| crystal | space group | case | functional | remark | result |
|---|---|---|---|---|---|
| CrAl3 | - | (0001) slab, ~9 Å thick, outermost Al replaced by In | MS0 | doubtful | work function φ 4.06 eV |
| Ga3Al2N2P3 | Cm | (010) surface plane, slab thickness = 7.1 Å | r2SCAN+D4 | - | ionization potential 5.71 eV |
| CuAl2O4 | I41/amd | Be substituting for Al, 1 in 8 | HSE06 | - | DOS near E_F (about ±0.4 eV) 0.108 states/eV per atom; near-E_F spin polarization -86.48 %; net spin magnetic moment per cell 5 Bohr magnetons; maximum site-projected spin moment 0.896 Bohr magnetons |
| Ti6Bi2N | P-3m1 | neutral H interstitial, 27 atoms per supercell, pure elements as reference | PBEsol | - | ΔE_f -0.92 eV |
| Ti3GeN2 | P63/mmc | neutral Ge vacancy, 48-atom cell, from the pure elements | LDA | doubtful: it includes the strain energy of another functional's geometry | ΔE_f 2.33 eV |
| nickel monosilicide | Pmmn | substitutional Fe impurity at the Ni site, on 1 of 16 sublattice sites | r2SCAN | - | substitution energy 0.48 eV |
| GaB3N3P | P3m1 | (11-20) surface, 5.8 Å film | HSE12s | - | E_vac − E_CBM 3.45 eV |
| LiCuIn4AsPS4 | Pmn21 | - | PBEsol | - | E_mix (ref. LiCuIn4As2S4 and LiCuIn4P2S4, both Pmn21) 1.911 meV atom⁻¹ |
| CoAg3Cu2 | C2/m | - | HSE06 | - | DOS near E_F (about ±0.2 eV) 0.232 states/eV per atom; near-E_F spin polarization -6.59 %; maximum site-projected spin moment 1.977 Bohr magnetons |
| PtSeTe | C2/m | substitutional In impurity at the Pt site (next to 6 Se), with 25% indium | r2SCAN+D3(BJ) | - | DOS near E_F (about ±0.4 eV) 0.285 states/eV per atom |
| Ca3Mg4La | P4/mmm | - | HSE06 | - | DOS near E_F (about ±0.4 eV) 0.785 states/eV per atom |
| La2PdO2 | I4/mmm | (100) surface plane, slab thickness = 3.9 Å | vdW-DF2 | - | ionization potential 4.08 eV |
| Mg3Hg2Se5 | I-4m2 | - | PBEsol | - | calculated min. direct gap 0.566 eV |
| Ti4ZnN3 | P6_3/mmc | - | HSE06 | - | DOS near E_F (about ±0.4 eV) 0.347 states/eV per atom; G_H 136.5 GPa; VRH Young's modulus 335.2 GPa; c11 427.5 GPa; c12 102.2 GPa; c13 115.2 GPa |
| Sr3Nb2O7 | I4/mmm | - | BEEF-vdW | - | DOS near E_F (about ±0.4 eV) 0.239 states/eV per atom |
| Cu4Ge2SeSTe4 | Cm | - | optPBE-vdW | doubtful: it includes the strain energy of another functional's geometry | E_form -0.13 eV per atom |
| LaFeCoAsN | Cmc2_1 | - | PBEsol+DMFT | - | largest persistent d-electron local moment in the paramagnet 0.981 Bohr magnetons; largest instantaneous d-electron local moment 2.027 Bohr magnetons; mass enhancement m*/m 1.857 |
| CaYAgAl | F-43m | - | HSE06 | - | DOS near E_F (about ±0.4 eV) 0.433 states/eV per atom |
| MnAlSi | P4/nmm | (001) surface plane, slab thickness = 17.1 Å | LDA | - | net magnetization 0.50 μB per atom |
| BaBe2ZnB2O6F2 | P-3 | N substituting for O, 5.56% N | GW (G0W0@r2SCAN) | doubtful | calculated largest gap near E_F 3.928 eV |
| CdHg2ZnS4 | R3m | neutral S monovacancy (next to 3 Cd and 1 Hg), 32-site supercell | rMS-RPBEl | - | calculated largest gap near E_F 0.969 eV; calculated energy gap between occupied and unoccupied states 0.969 eV |
| CaMnSb2 | P4/nmm | (100) surface plane, slab thickness = 10.7 Å | HSE06 | not the ground state | DOS near E_F (about ±0.2 eV) 0.359 states/eV per atom; near-E_F spin polarization 5.32 %; maximum site-projected spin moment 4.205 Bohr magnetons |
| dihafnium silicide | - | (10-10) slab, roughly 12 angstroms thick | r2SCAN | - | DOS near E_F (about ±0.2 eV) 0.643 states/eV per atom |
| In5Sn3 | P4/mmm | neutral In monovacancy (site 1 of 3), Sn-rich case, periodic cell with 32 atoms | PET-OMAD-S (machine-learned potential) | doubtful: it relaxed to a cell whose proportions differ from the given one's by over 8% | ΔE_f 0.42 eV |